| crystal | space group | theory | remark | TaB2–WB2 mixing energy (P6/mmm endmembers as reference) [meV/atom] |
|---|---|---|---|---|
| TaW2B6 | R-3m | RPA@r2SCAN | doubtful: the cell and its end members may not have kept one structure | -18.05 |